Gd1 O4 Sb1 in P2₁/c, monoclinic | r²SCAN | magnitude of the Gd spin magnetic moment with spin-orbit coupling: 6.82 μB
Ni1 O6 Sn1 Te1 in P-31c, trigonal | r²SCAN+U | magnitude of the Ni spin magnetic moment with spin-orbit coupling: 1.69 μB
Ca2AcUS6 in R3 | r²SCAN+rVV10 | magnitude of the U spin magnetic moment with spin-orbit coupling: 1.10 μB
H1 S1 Se1 U1 in R3m, rhombohedral | r²SCAN+rVV10 | magnitude of the U spin magnetic moment with spin-orbit coupling: 0.87 μB | total spin magnetic moment with spin-orbit coupling: 0.94 μB per formula unit
Na1 Np1 O6 Os1 in P-31c, trigonal | r²SCAN | magnitude of the Np spin magnetic moment with spin-orbit coupling: 1.20 μB | magnitude of the Os spin magnetic moment with spin-orbit coupling: 1.16 μB
Co1 F4 Fr1 O2 Ta1 in C2, monoclinic | r²SCAN+U | magnitude of the Co spin magnetic moment with spin-orbit coupling: 2.61 μB
Cs3 O8 Rb1 Re2 in C2/m, monoclinic | r²SCAN | magnitude of the Re spin magnetic moment with spin-orbit coupling: 0.28 μB
Au1 Fe1 Pt2 in P4/mmm, tetragonal | r²SCAN | magnitude of the Fe spin magnetic moment with spin-orbit coupling: 3.41 μB | magnitude of the Pt spin magnetic moment with spin-orbit coupling: 0.36 μB | total spin magnetic moment with spin-orbit coupling: 4.03 μB per formula unit
F6 Mn1 Rb2 Sb1 in I4/mmm, tetragonal | r²SCAN+U | magnitude of the Mn spin magnetic moment with spin-orbit coupling: 4.14 μB | magnitude of the Sb spin magnetic moment with spin-orbit coupling: 0.16 μB
Cs3 Np1 Sc2 Se6 in C2/m, monoclinic | r²SCAN+rVV10 | magnitude of the Np spin magnetic moment with spin-orbit coupling: 3.55 μB
I6 Mn1 Th1 in P-31m, trigonal | r²SCAN+U+rVV10 | magnitude of the Mn spin magnetic moment with spin-orbit coupling: 4.62 μB
Ta1 Te8 V3 in R-3m, rhombohedral | r²SCAN+rVV10 | magnitude of the V spin magnetic moment with spin-orbit coupling: 1.77 μB | total spin magnetic moment with spin-orbit coupling: 5.07 μB per formula unit
ReH2Cl6 in C2/c | r²SCAN+rVV10 | magnitude of the Re spin magnetic moment with spin-orbit coupling: 1.59 μB
VPdPt2 in I4/mmm | r²SCAN | magnitude of the V spin magnetic moment with spin-orbit coupling: 1.38 μB
Li3 Np1 O4 in I4/mmm, tetragonal | r²SCAN+U | magnitude of the Np spin magnetic moment with spin-orbit coupling: 1.61 μB
Hf2CoIr in Fm-3m | r²SCAN | magnitude of the Co spin magnetic moment with spin-orbit coupling: 1.63 μB